Relaxed structures from a DFT study of Ga on Hf's site near the interface of amorphous HfO2 on amorphous InGaZn4O7

They can include metastable forms and reference structures, such as a clean host or a free molecule. Learned potentials proposed many of the starting structures, and made any amorphous part.

A periodic cell (Ga23Hf79In22O314Zn88, net moment 1 μB), relaxed in HSE06:
526
Lattice="11 11 0 -11 11 0 0 0 26.5684" pbc="T T T"
O -6.612 8.615 0.131
O 4.4 8.585 0.121
O 2.956 6.471 0.648
O -0.045 7.114 0.552
O 2.945 17.483 0.642
O -0.048 18.139 0.55
In 1.485 2.513 0.845
O -1.315 20.524 0.823
O 6.772 8.91 0.919
O -4.229 8.96 0.911
O -1.286 9.497 0.884
In 1.423 13.54 0.861
Zn 0.133 10.803 1.004
Zn 0.153 21.79 1.031
Zn -3.663 7.09 1.099
Zn -3.646 18.064 1.101
O 1.937 10.025 1.172
O -4.842 5.536 1.322
Zn 5.851 12.742 1.315
O -4.836 16.53 1.324
Zn -8.153 8.375 1.418
Zn 2.88 8.383 1.389
In 7.901 10.527 1.395
Zn -5.108 12.784 1.424
O 1.293 4.476 1.456
O -9.153 9.966 1.508
O 5.159 10.926 1.49
O -5.849 10.971 1.515
O 1.274 15.497 1.473
In -3.023 10.5 1.572
O -0.113 1.584 2.002
Zn 4.414 6.03 1.959
O 7.861 12.455 2.03
O -0.154 12.57 2.027
Zn 4.411 17.035 1.958
Zn 3.329 11.079 2.103
Zn -0.843 7.9 2.177
Zn -7.689 11.064 2.172
Zn -0.847 18.952 2.167
O -3.196 12.417 2.304
Zn -5.471 9.148 2.487
Zn 5.544 9.156 2.484
O -8.373 12.871 2.478
O 2.601 12.861 2.459
O 5.41 14.144 2.576
O -5.61 14.219 2.594
Ga -1.701 2.344 2.693
O -2.127 4.102 2.678
Zn -4.108 4.323 2.688
O -2.115 15.108 2.697
Zn -4.094 15.357 2.714
O -2.578 7.229 2.782
Ga -1.714 13.347 2.779
O -2.564 18.229 2.779
O -6.779 7.814 2.864
O 4.217 7.827 2.856
Zn 1.47 5.173 3.202
Zn 1.481 16.178 3.221
O 7.051 9.998 3.549
O 3.451 5.435 3.618
O -3.96 9.943 3.573
O 3.466 16.418 3.611
Zn 0.976 1.845 3.714
O 0.101 6.492 3.664
Zn 0.977 12.847 3.727
In -7.271 14.216 3.739
In 3.738 14.197 3.71
O 0.113 17.49 3.677
O -0.738 9.163 3.914
O -0.74 20.16 3.901
O -7.026 10.582 4.024
O 3.933 10.597 3.987
In -1.978 5.678 4.115
In -1.955 16.696 4.125
O 1.716 3.532 4.429
Zn -2.8 8.644 4.405
Zn 8.183 8.659 4.365
Zn -5.225 11.22 4.396
Zn 5.744 11.213 4.381
O 1.734 14.526 4.433
O -1.088 1.861 4.451
O -1.046 12.873 4.511
O -3.935 4.867 4.609
Ga 3.635 7.082 4.56
O 2.175 8.349 4.589
O -3.912 15.878 4.631
Ga 3.633 18.063 4.577
O 2.184 19.344 4.602
Zn -0.874 10.932 4.731
Zn 10.104 10.932 4.691
Ga 0.388 7.934 4.779
Ga 0.394 18.944 4.773
O -5.993 13.08 5.045
O 4.996 13.073 5.044
O -9.739 11.305 5.094
O 1.257 11.303 5.104
Ga -8.277 10.03 5.177
Ga 2.72 10.034 5.176
Zn -4.646 14.371 5.504
Zn 6.345 14.363 5.5
O -2.735 7.176 5.663
O -5.956 7.394 5.698
O 5.041 7.399 5.691
O -2.729 18.201 5.655
Zn 1.022 4.672 5.913
O -0.98 4.942 5.852
Zn 1.038 15.677 5.915
O -0.967 15.956 5.867
Zn -1.453 3.04 6.064
Zn -4.49 6.139 6.074
O -2.105 10.424 6.127
O 8.903 10.443 6.122
Zn -1.443 14.06 6.105
Zn -4.481 17.154 6.081
O 2.331 6.068 6.318
O 2.357 17.074 6.298
O -4.993 10.855 6.387
O 5.997 10.852 6.377
O 0.056 7.926 6.577
O 0.068 18.936 6.575
Ga 1.181 1.333 6.655
Ga 1.177 12.344 6.659
O -3.239 13.425 6.747
O 7.754 13.422 6.735
Zn -5.649 8.986 6.763
Zn 5.349 8.987 6.762
Zn -6.335 12.309 6.775
Zn 4.661 12.309 6.776
O 0.437 2.969 6.915
O -7.708 9.512 6.89
O 3.298 9.52 6.881
Ga 7.669 11.513 6.943
O 0.456 13.988 6.93
O -5.647 15.525 6.9
O 5.357 15.521 6.9
Ga -3.322 11.514 6.953
In -1.551 6.556 7.318
In -1.547 17.571 7.316
Zn -0.827 9.563 7.373
O -8.152 12.132 7.412
O 2.843 12.133 7.415
Zn -0.832 20.568 7.356
Zn 3.691 5.294 7.493
Zn 3.7 16.3 7.498
Zn 1.954 7.624 7.579
Zn 1.978 18.643 7.562
O 0.144 0.264 7.734
O 0.12 11.284 7.728
O -3.369 5.527 7.998
O -3.372 16.536 7.992
O -4.663 8.346 8.366
O 6.333 8.345 8.366
In -4.425 14.67 8.43
In 6.577 14.667 8.43
Ga -8.34 10.454 8.48
Ga 2.66 10.454 8.474
O -5.759 13.029 8.506
O 5.236 13.03 8.506
Zn 0.635 3.882 8.71
O -0.324 5.572 8.728
Zn 0.64 14.895 8.725
O -0.331 16.578 8.734
O -1.619 19.394 8.746
O -1.615 8.388 8.756
O 1.462 9.077 8.842
O -3.304 11.264 8.76
O 7.687 11.263 8.752
O 2.602 4.141 8.909
O 3.489 6.892 8.87
O 2.606 15.149 8.917
O 3.502 17.89 8.86
O 1.48 20.066 8.863
Zn -7.679 13.353 9.217
Zn 3.318 13.356 9.219
Ga 0.257 0.915 9.459
Zn -6.369 8.354 9.483
Zn 4.627 8.352 9.479
Ga 0.254 11.921 9.457
In -4.259 6.467 9.614
O 4.19 10.25 9.601
O -6.805 10.252 9.605
Zn -5.258 11.54 9.62
Zn 5.737 11.54 9.616
In -4.26 17.464 9.617
O -0.303 2.586 9.816
In -3.3 9.347 9.808
In 7.694 9.347 9.804
O -8.944 11.77 9.842
O 2.052 11.768 9.841
O -0.3 13.592 9.821
O -5.646 15.903 10.036
O 5.359 15.905 10.042
In -0.069 8.939 10.291
In -0.077 19.933 10.276
O -0.875 10.873 10.396
O 10.122 10.868 10.391
Zn -2.745 12.36 10.441
Zn 8.253 12.355 10.436
O -3.631 14.13 10.404
O 7.366 14.125 10.405
In 3.305 5.507 10.458
Ga -0.724 5.924 10.46
In 3.313 16.515 10.462
Ga -0.73 16.924 10.467
O -2.569 6.123 10.88
O -4.923 7.999 10.865
O 6.06 7.989 10.865
O -2.575 17.12 10.886
O -6.92 13.093 11.047
O 4.075 13.093 11.049
O 0.515 7.129 11.071
O -4.093 10.989 11.098
O 6.9 10.987 11.094
O 0.5 18.135 11.083
Zn -5.428 14.356 11.367
Zn 5.569 14.356 11.371
O -2.066 8.871 11.491
In -7.664 10.987 11.542
In 3.334 10.984 11.54
O -2.078 19.869 11.486
Zn -2.577 4.273 11.633
Zn -2.576 15.271 11.642
O -0.578 4.56 11.711
O -0.576 15.561 11.716
Zn -0.233 2.633 11.774
Zn -0.234 13.632 11.78
O -9.399 9.828 11.949
O 1.601 9.812 11.938
O 3.707 17.955 12.029
O 2.302 4.609 12.081
O 3.709 6.917 12.071
O 2.314 15.617 12.093
Zn 2.052 7.961 12.171
Zn -1.578 10.623 12.245
Zn 9.427 10.616 12.243
Zn 2.047 18.974 12.165
O -1.92 12.606 12.3
O 9.082 12.6 12.291
Zn -8.247 13.678 12.404
Zn 2.748 13.677 12.405
Zn -2.698 7.39 12.548
Ga -5.834 7.96 12.572
Ga 5.165 7.951 12.579
O -6.28 9.749 12.594
O 4.714 9.739 12.587
Zn -2.697 18.39 12.553
Zn -4.624 10.795 12.949
Zn 6.371 10.788 12.946
O 1.024 1.846 12.975
O 1.024 12.841 12.977
Zn 0.545 5.461 13.077
Zn 0.552 16.464 13.078
O -5.852 15.021 13.17
O 5.145 15.019 13.178
O -4.459 7.037 13.422
O 6.543 7.037 13.43
O -7.272 11.948 13.463
O 3.729 11.94 13.462
O -2.821 4.105 13.558
Zn 3.483 5.118 13.623
O -2.819 15.107 13.567
Zn -9.952 10.869 13.699
Zn 1.05 10.867 13.696
Zn 3.475 16.09 13.655
O 1.39 7.129 13.782
O -4.454 12.626 13.791
O 6.541 12.621 13.787
O 1.403 18.13 13.778
O -1.447 6.666 13.885
O -0.797 9.98 13.883
Ga -2.726 13.28 13.873
Ga 8.267 13.277 13.855
O -1.443 17.664 13.886
O -0.798 20.975 13.882
Zn -4.509 5.095 13.979
Zn -4.511 16.092 13.986
Zn -0.256 8.13 14.343
O -3.828 9.6 14.29
O 7.166 9.603 14.296
Zn -0.248 19.126 14.34
O 2.959 3.208 14.405
O 2.952 14.195 14.408
O -0.074 4.273 14.641
Zn -6.925 10.269 14.613
Zn 4.075 10.265 14.615
O -0.069 15.274 14.64
O -6.484 8.206 14.724
O 4.515 8.212 14.732
Hf -6.189 13.243 14.683
Hf 4.808 13.236 14.687
O -8.812 9.733 14.907
O 2.185 9.729 14.899
Hf 1.138 2.7 14.982
Hf 1.13 13.694 14.993
O -1.69 12.537 15.193
O 9.292 12.532 15.182
Hf -1.721 5.271 15.356
O 3.105 5.764 15.439
Hf 2.575 7.72 15.429
Hf -2.255 10.337 15.381
Hf 8.744 10.33 15.385
Hf -1.719 16.264 15.355
Hf 2.582 18.716 15.429
Hf -4.49 7.856 15.528
Hf 6.508 7.854 15.536
O 3.1 16.757 15.459
O -3.733 5.904 15.613
O -10.029 11.867 15.597
O 0.978 11.858 15.598
O -3.729 16.902 15.619
O -6.226 11.7 16.024
O 4.778 11.696 16.026
O -5.889 14.779 16.038
O 5.097 14.771 16.047
O -2.526 8.355 16.114
O -2.525 19.351 16.115
O -2.807 3.776 16.237
O 0.644 7.955 16.167
O -2.801 14.769 16.244
O 0.65 18.942 16.16
O -0.751 10.005 16.626
O -3.462 11.474 16.551
O 7.552 11.457 16.582
O -0.742 20.998 16.621
O 1.828 3.319 16.807
O 1.827 14.309 16.814
Hf -9.688 10.281 16.867
Hf 1.308 10.28 16.868
O -5.607 6.574 17.024
O 5.387 6.578 17.018
O -5.126 9.11 17.008
O 5.873 9.108 17.018
Hf 3.386 4.633 17.117
O -1.179 6.039 17.135
Hf 3.384 15.621 17.14
O -1.177 17.029 17.137
O -8.092 8.766 17.197
O 2.898 8.772 17.196
Hf -2.268 13.074 17.241
Hf 8.739 13.083 17.217
Hf -4.406 4.717 17.38
Hf -4.401 15.722 17.378
Hf -0.909 8.049 17.471
Hf -0.896 19.038 17.468
Hf -5.146 11.078 17.67
Hf 5.848 11.072 17.68
O -0.751 3.517 18.055
O -9.064 11.708 18.075
O 1.945 11.698 18.08
O -0.746 14.507 18.066
Hf -6.516 7.93 18.192
Hf 4.471 7.93 18.192
O -0.861 1.035 18.3
O 2.973 6.224 18.305
O -0.843 12.035 18.307
O 7.241 13.841 18.326
O -3.75 13.877 18.343
O 2.986 17.222 18.325
Hf 0.905 2.311 18.512
Hf 0.91 13.297 18.527
O -6.115 15.266 18.493
O 4.888 15.252 18.511
O 0.336 20.391 18.641
O -3.317 5.796 18.745
O 0.315 9.407 18.655
O -3.315 16.821 18.752
O -2.254 8.672 18.924
O -2.244 19.66 18.918
O -6.256 9.882 18.97
O 4.722 9.883 18.971
O -3.491 11.304 19.01
O 7.467 11.26 19.049
O 2.321 3.798 19.208
Hf -1.446 5.102 19.191
O -5.907 12.489 19.209
O 5.086 12.483 19.234
O 2.329 14.793 19.21
Hf -1.44 16.09 19.192
O 0.306 6.868 19.342
O 0.312 17.86 19.336
Hf -1.632 10.608 19.585
Hf 9.35 10.604 19.57
O -5.352 7.435 19.842
O 5.635 7.413 19.826
Hf 1.853 5.678 20.074
Hf -6.81 14.23 20.084
Hf 4.182 14.218 20.106
Hf 1.855 16.677 20.078
Hf -3.328 7.701 20.315
Hf -3.789 12.988 20.331
Hf 7.207 12.984 20.317
Hf -3.337 18.656 20.274
O -2.349 3.627 20.369
Hf 1.07 8.763 20.369
O -2.343 14.627 20.389
Hf 1.069 19.763 20.369
O 0.629 1.999 20.514
O 0.654 12.981 20.531
O 2.765 7.569 20.596
O -8.604 10.307 20.558
O 2.402 10.299 20.593
Hf -6.646 10.971 20.554
Hf 4.356 10.958 20.574
O 2.762 18.569 20.619
O -0.053 4.672 20.729
O -0.045 15.661 20.722
O 8.982 12.12 20.846
O -2.003 6.407 20.931
O -2.01 12.122 20.856
O -2.002 17.387 20.918
O -0.127 21.336 21.043
O -0.105 10.338 21.078
O -5.104 14.418 21.107
O 5.898 14.405 21.118
O 3.572 5.002 21.171
O 3.339 12.65 21.223
O -7.672 12.665 21.17
O 3.566 15.987 21.189
O -2.637 9.518 21.291
O 8.347 9.491 21.284
O -4.843 11.513 21.427
O 6.165 11.523 21.462
Hf -0.987 2.736 21.566
Hf -0.965 13.729 21.566
Hf -6.304 7.396 21.672
Hf 4.688 7.361 21.66
Hf -9.419 11.71 21.825
O -6.295 9.449 21.902
O 4.754 9.416 21.864
Hf 1.591 11.692 21.883
O 6.725 7.926 22.149
O -0.031 8.011 22.079
O -0.053 18.984 22.065
O -4.288 8.002 22.17
O 1.41 5.959 22.305
O 1.393 16.948 22.304
Hf -0.755 5.892 22.46
Hf -0.786 16.885 22.46
O -5.241 5.895 22.634
O 5.693 5.868 22.661
Hf 6.639 9.967 22.695
Hf -4.416 10.051 22.731
O -3.169 13.521 22.674
O 7.875 13.548 22.664
Hf -1.1 20.854 22.841
O -0.147 1.167 22.94
Hf -1.116 9.877 22.867
O -0.17 12.16 22.938
O 1.757 3.282 22.983
O -9.377 9.724 22.989
O 1.739 14.277 22.994
Hf -4.452 15.077 22.973
Hf 6.541 15.081 22.969
Hf 2.982 4.705 23.132
O 1.726 9.744 23.072
Hf 2.948 15.713 23.137
O -0.693 3.942 23.193
O -0.713 14.943 23.191
O 3.556 18.256 23.35
O -2.715 5.499 23.433
O 3.557 7.279 23.354
O -2.743 16.507 23.423
Hf 1.54 7.739 23.471
O 8.302 10.888 23.526
Hf 1.526 18.711 23.46
O -2.723 10.886 23.569
O -6.37 14.48 23.633
O 4.614 14.528 23.636
O -2.163 8.285 23.798
O 5.739 11.819 23.82
O -8.627 11.996 23.763
O -2.175 19.287 23.791
O 2.288 12.03 23.858
Hf -3.879 7.085 24.099
Hf 7.094 7.101 24.123
O -5.269 11.585 24.229
Hf 0.557 2.48 24.483
O -0.036 6.715 24.475
O -4.955 8.889 24.504
O 6.071 8.955 24.493
Hf 0.545 13.442 24.494
O -0.045 17.723 24.477
Hf 7.787 12.516 24.594
O -0.18 9.656 24.734
Hf -3.247 12.512 24.654
O -0.203 20.661 24.723
Hf -6.937 12.886 24.844
Zn -1.853 4.149 24.888
O 2.478 5.654 24.864
Hf 4.008 12.949 24.858
Zn -1.854 15.137 24.89
O 2.444 16.697 24.861
Hf -9.155 10.441 24.978
O -3.805 14.583 24.968
O 7.192 14.581 24.953
O -1.454 2.09 25.119
Hf 1.96 10.413 25.107
O -1.455 13.086 25.109
O -5.398 6.135 25.249
O 5.61 6.118 25.263
O 2.139 8.365 25.304
O 2.164 19.427 25.262
Hf -7.095 7.168 25.463
Hf 3.914 7.153 25.457
O 3.906 10.993 25.546
O 2.405 2.889 25.599
Hf -1.132 8.099 25.637
O 2.393 13.935 25.629
Hf -1.155 19.105 25.636
O -0.005 4.107 25.728
O -7.334 11.023 25.744
O -0.014 15.101 25.742
O -2.799 7 25.91
O -2.794 17.979 25.905
O 0.823 0.879 26.032
Hf -5.445 10.181 26.063
O 6.994 11.313 26.084
O 0.849 11.897 26.058
Ga 5.542 9.984 26.193
Zn 5.919 15.422 26.245
O -3.721 11.383 26.316
O 5.088 13.655 26.34
Zn -5.088 15.394 26.262
Hf 1.099 5.647 26.391
O -5.876 13.592 26.364
Hf 1.078 16.651 26.397
